Simulation summary

At the PBEsol level, Ga$_2$AlB$_3$N$_6$ (space group Cm) shows an empirical Vickers hardness estimate of 20.92 GPa, a longitudinal acoustic velocity (polycrystalline average) of 9.653 km s⁻¹, a transverse elastic wave velocity in the polycrystal of 5.462 km s⁻¹ and a θ$_D$ from the mean sound velocity of 888.6 K.

According to PBEsol, a (100)-oriented film of BiIn (roughly 10 Å in thickness, outermost Bi sites occupied by P) (remark: doubtful) has a density of states within about 0.2 eV of the Fermi energy of 0.280 states/eV per atom.

At the MS2 level, the (10$\bar{1}$1) face of Ba$_2$P (space group R$\bar{3}$m) (7.8 Å slab) shows a workfunction of 2.04 eV.

At the r2SCAN+SOC level, gamma-CuI (space group F$\bar{4}$3m) (remark: doubtful: it includes the strain energy of another functional's geometry) shows a formation energy per atom of -0.30 eV per atom. As measured, CuI (F-43m) has a formation enthalpy of -67.8 kJ/mol (298.15 K).

According to PBEsol, the (001) face of RuWO$_4$ (space group P$\bar{4}$2$_1$m) (17.0 Å slab) has an E$_{vac}$ − E$_{VBM}$ of 5.32 eV.

According to r2SCAN, Se at the P position (Se$_\text{P}$) in Nb$_3$CP$_2$ (space group R32) (1-in-8 replacement) (remark: doubtful) has a density of states within about 0.4 eV of the Fermi energy of 0.504 states/eV per atom.

At the rVV10 level, Cu at the Hg position (Cu$_\text{Hg}$) in montroydite (HgO) (1-in-16 replacement) shows a net μ$_{spin}$ per cell of 1 Bohr magnetons and a maximum site-projected spin moment of 0.517 Bohr magnetons.

At the AM05 level, MoZrN$_2$ (space group P$\bar{6}$m2) shows a formation energy per atom of -1.16 eV per atom.

At the PBE level, the (110) face of AuCoSb$_4$ (space group P2/m) (9.5 Å slab) shows a computed bandgap of 0.00 eV.

At the PBE level, P at the As position (P$_\text{As}$) in NiAsSe (space group P2$_1$3) (1-in-8 replacement) shows a density of states within about 0.4 eV of the Fermi energy of 0.501 states/eV per atom.

According to revPBE+D3(BJ), the (11$\bar{2}$0) face of ordered InP$_{0.5}$Sb$_{0.5}$ (space group P3m1) (6.7 Å slab) (remark: doubtful: it includes the strain energy of another functional's geometry) has a surface energy γ of 0.64 J/m2.

At the HSE06 level, a free-standing 2D crystal of VNbTa$_2$TeSe$_7$ shows a net magnetization of 0.20 μB per atom.

According to PBE, S at the N position (S$_\text{N}$) (next to 3 Al and 1 In) in Al$_2$In$_3$ScN$_6$ (space group P3m1) (1-in-24 replacement) (remark: doubtful: the moment doesn't fit the electron count, so bands are partly filled on this k-mesh) has a net μ$_{spin}$ per cell of 0.544 Bohr magnetons and a maximum site-projected spin moment of 0.022 Bohr magnetons.

According to PBEsol, ordered In$_{0.5}$Al$_{0.5}$P$_{0.5}$Sb$_{0.375}$As$_{0.125}$ (space group Cm) has an energy relative to the composition-weighted average of InAlPAs and InAlPSb in their Pm forms of 0.156 meV per atom.

At the PBEsol level, Si at the As position (Si$_\text{As}$) in BiLi$_2$AsO$_6$ (space group R3) (1-in-4 replacement) shows a net μ$_{spin}$ per cell of 0.999 Bohr magnetons and a maximum site-projected spin moment of 0.136 Bohr magnetons.

According to optB88-vdW, a free-standing 2D crystal of Nb$_2$SeS$_3$Br$_4$ (space group Cm) (3 monolayers) has a computed bandgap of 1.25 eV.